- gas-phase reaction SiPh4 → SiPh3 + Ph: a collision-limit estimate on ωB97M(2)//PBE0-D3(BJ) (remark: not checked against measurements) maximum possible log10 k∞ at 200 °C, k∞ in s⁻¹ -27.1, maximum possible log10 k∞ at 300 °C, k∞ in s⁻¹ -18.8, maximum possible log10 k∞ at 400 °C, k∞ in s⁻¹ -12.9
- Nb in Im-3m, Re on Nb's site at the coherent twin boundary on (112), after sliding sideways from the ideal structure: r2SCAN net atomic charge of Re from Bader analysis, site nearest the fault plane -1.54 e, shortest interatomic distance from Re at the site adjacent to the fault plane (closest site) 2.745 Å, Q$_{Bader}$(Re), far from the fault -1.57 e, shortest interatomic distance to Re at a site far from the fault 2.791 Å, ΔV$_{rel}$ at a site remote from the fault plane -4.4 Å^3
- monoclinic HfO2 in P21/c, Mg on Hf's site, charge -1, spin 1/2, about C1 symmetry: PBEsol on HSE06 geometries (remark: this charge is never the stable one) total net spin on hafnium atoms -0.03 electrons, total net spin on magnesium atoms 0.00 electrons, total net spin on oxygen atoms 1.04 electrons
- Chevrel-phase Mo$_{3}$Te$_{4}$, after r2SCAN structural relaxation: r2SCAN with spin–orbit coupling (remark: its Fermi surface is small, so slight doping could change this greatly) average Fermi velocity 1.72 ×10⁵ m/s
- model native oxide of W: a-WO$_{3}$, 4.1 OH nm⁻², reaction MoO2Cl2 → MoO2Cl* + Cl*, 1.46 nm² of surface per supercell: ωB97M-V//r2SCAN+rVV10 (remark: r2SCAN+rVV10 missed its lab check on barriers; one patch of a glass that a learned potential made; the saddle may be that of another motion) activation barrier from the adsorbed state 0.47 eV, E$_{TS}$ relative to the separated reactants -0.36 eV
- amorphous SiO$_{2}$ surface with an OH density of 4.1 nm⁻², reaction OH* + CF3C2H4SH → C3H4F3S* + H2O, surface cell area 1.45 nm², p = 10 Pa: transition-state theory on rev-vdW-DF2//r2SCAN+rVV10 (remark: this method missed its lab check on sticking probabilities; an unconfirmed saddle; one patch of a glass that a learned potential made; the slab has a lower form; with estimated vibrations) Arrhenius activation energy of the reaction from the adsorbed state at 250 °C 1.37 eV, log10 of the forward rate constant from the adsorbed state (s⁻¹) at 250 °C -1.2, lg(k$_{rev}$/s⁻¹), T = 250 °C 9.4, log10 γ (γ = reaction probability per collision) at 250 °C -13.0
- dissociation of adsorbed CH$_{3}$C(CH$_{3}$)OH into adsorbed CH$_{3}$C(CH$_{2}$)OH and H on Co(0001): RPBE//rev-vdW-DF2 forward barrier E$_{a}$,fwd, referenced to the adsorbed reactant 0.53 eV
- bulk solid phase of ZnCl$_{2}$ in Pna21, etch reaction ZnCl2(s) + CH3CN(g) → ZnCl2(CH3CN)(g): RPBE//r2SCAN+rVV10 (remark: only r2SCAN+rVV10 has a lab check's verdict) overall reaction energy per atom removed 0.09 eV
- pristine Rh(111), Cl atom (in CH3Cl2Si; bonded to Si, and to Rh of the surface; one of 2 alike) of reacted SiMeCl3 (split into CH3Cl2Si (on Rh) and Cl (on Rh)), at a coverage of 1.01/nm²: r2SCAN on r2SCAN+rVV10 geometries (remark: other products may be lower) atoms-in-molecules (AIM) charge on Cl in the ground state -0.67 e, Q$_{Bader}$ of Cl (final state, incl. core-hole charge) -0.08 e, core-hole-induced increase in the adsorbate's Bader electron count (overestimates CT) 0.69
- Zr in P63/mmc, Ni migration by the vacancy mechanism, on Zr's site, paired with a vacancy of Zr: RPBE on r2SCAN geometries (remark: not checked against measurements) in-plane migration barrier, (001) plane 0.68 eV, upper bound on the migration barrier for three-dimensional diffusion 0.71 eV, highest transition-state energy among the impurity hops, referenced to the ground-state impurity–vacancy complex 0.68 eV, solute–vacancy binding enthalpy at 0 K (positive when the pair is bound) 0.17 eV
- CO adsorbed on Ru(0001) already carrying 5.9 N adatoms per square nanometre, slab area 1.02 × 10⁻¹⁴ cm² per cell: r2SCAN+rVV10//rev-vdW-DF2 (remark: the same calculation in rev-vdW-DF2 missed its lab check on clean surfaces) adsorbate binding energy (negative = attractive) -2.11 eV, change in adsorption energy relative to the clean surface (positive = weaker binding) 0.11 eV
- SiI4 adsorbed on Si-terminated CoSi2(111): optB88-vdW//rev-vdW-DF2 (remark: the same calculation in rev-vdW-DF2 missed its lab check on binding energies) Gibbs adsorption energy within the harmonic approximation at 200 °C and 10 Pa 0.48 eV, Gibbs adsorption energy within the harmonic approximation at 300 °C and 10 Pa 0.74 eV, Gibbs adsorption energy within the harmonic approximation at 400 °C and 10 Pa 1.00 eV